Computed values

Q: What does r2SCAN ΔSCF on r2SCAN+rVV10 geometries give for an F atom (in FN; bonded to N) of reacted NF3 (split into FN (on Ge and Si), F (on Si) and F (on Ge)) on clean Si0.5Ge0.5(100)-p(2×2) with buckled dimers (adsorbed at a surface density of 0.82 × 10¹⁴ per cm²) (remark: not checked against measurements; one random arrangement of the alloy; other products may be lower)?
A: The ΔBE_initial(F 1s) vs. F bonded to N in NF3(g) is -1.64 eV.

Task: estimate the r2SCAN ΔSCF on r2SCAN+rVV10 geometries result for an F atom (in a molecule with no bond to the surface; bonded to S; F-S 1.55 Å; one of 2 alike) of intact adsorbed SF4 on amorphous Al2O3 with 7.2 OH per nm² (coverage 0.90 per nm²) (remark: not checked against measurements; one small patch, and a learned potential made the glass; the surface is metastable, as it has a lower form; partly dissociated, with a bond stretched by over 18%; at best metastable, as a reacted form is lower).
Answer: initial-state part of the F 1s shift (relative to F bonded to S in gaseous SF4, F-S 1.56 Å) 0.93 eV

Q: What does r2SCAN ΔSCF on r2SCAN+rVV10 geometries give for an F atom (in C4F5; bonded to C; F-C 1.36 Å) of reacted hexafluorobutadiene (split into C4F5 (on O) and F (on Hf)) on aminated m-HfO2(001) surface with bridging NH2 and bridging OH coverages of 3.8 and 3.8 nm⁻², respectively (adsorbed at a surface density of 0.95 × 10¹⁴ per cm²) (remark: not checked against measurements; the surface is metastable, as it has a lower form; other products may be lower)?
A: The initial-state part of the F 1s shift (relative to F bonded to C in gaseous C4F6, F-C 1.35 Å) is -0.93 eV.

Task: estimate the r2SCAN ΔSCF on r2SCAN+rVV10 geometries result for an F atom (bonded to W; one of 6 alike) of intact adsorbed WF6 on amorphous Si2N2O with 1.7 NH2, 3.4 OH and 3.4 NH per nm² (coverage 0.85 per nm²) (remark: not checked against measurements; one small patch, and a learned potential made the glass; the surface is metastable, as it has a lower form; a bond of the surface opens).
Answer: ΔBE_initial(F 1s) vs. F bonded to W in WF6(g) -2.72 eV